compound	symmetry	system	functional	remark	surface energy per unit area [J/m^2]
Hf2Co6B	Fm-3m	(111) surface, 17.2 Å film	PET-OMat-S (machine-learned potential)	-	2.28
tetragonal Fe2YGeP (100) surface	I4mm	d_slab = 3.9 Å	HSE06	doubtful: it includes the strain energy of another functional's geometry	1.04
hexagonal GaRuMg2 (10-10) surface	P63/mmc	d_slab = 7.5 Å	PBEsol	-	1.60
Cs2RbAsF6	Fm-3m	(110) surface, 6.6 Å film	PBEsol	-	0.16